Computed values

At the r2SCAN with HSE06 band edges level, a film of NbCr2 on zinc oxide (0001) (remark: this method failed its lab check) shows an n-type Schottky barrier of -0.78 eV and a p-type Schottky barrier of 3.28 eV.